Calculated properties

α-cristobalite SiO2(101) slab with single (Q3) silanols at a coverage of 4.9 nm⁻², Sr atom (in C10H15Sr; bonded to 5 C, and to 4 O of the surface) of reacted Sr(C5Me5)2 (split into C10H15Sr (on O) and C10H16 (with H from the slab, with no bond to the surface)), θ = 0.61 nm⁻² by PBEsol ΔSCF on r²SCAN+rVV10 geometries (remark: not checked against measurements; other products may be lower) -> core-level Sr 3d5/2 binding-energy shift (relative to Sr bonded to 10 C in gaseous Sr(C5Me5)2) -0.27 eV